Simulation summary

Crystal  Symmetry  Functional  Result
Fe7K2O11  P1  r2SCAN+U  theoretical density 3.69 g/cm^3; decomposition energy (negative if stable) 164 meV per atom
SnRuLa  P4/nmm  r2SCAN  net spin moment 0.00 Bohr magnetons per atom